Simulation summary

[r2SCAN+rVV10] ZrB12(110)/LiAlGe(110) stack: d_min (film–substrate) = 2.12 Å, interface dipole (ID) = 1.26 eV
[r2SCAN+rVV10] TaB2(0001)/Pb2ZrTiO6(100) [perovskite (110)] stack: d_min (film–substrate) = 2.03 Å
[r2SCAN+rVV10] Pm-3m SrTl(110) on Pm-3m Ca3BiN(110): d_min (film–substrate) = 2.46 Å, interface dipole (ID) = 1.38 eV
[r2SCAN+rVV10] Sm2O2Te(103)/Y3Al5O12(110) stack: d_min (film–substrate) = 1.83 Å
[r2SCAN+rVV10] Co2AlSi2(11-20)/PbZrO3(100) stack: d_min (film–substrate) = 1.73 Å, interface dipole (ID) = 1.27 eV
[r2SCAN+rVV10] Cu2GeTe3(101)/Ge4As2Te7(0001) stack: d_min (film–substrate) = 2.75 Å, interface dipole (ID) = 0.01 eV
[r2SCAN+rVV10] rhombohedral LaAlO3(01-12)/Bi2GeTe4(0001) stack: d_min (film–substrate) = 2.05 Å
[r2SCAN+rVV10] TiC(100)/CuBSe2(110) stack: d_min (film–substrate) = 1.95 Å, interface dipole (ID) = -0.44 eV